compound, symmetry, theory, ΔEf [eV atom⁻¹]
Zr₄AlPb₂N₂, R3m, r²SCAN, -0.99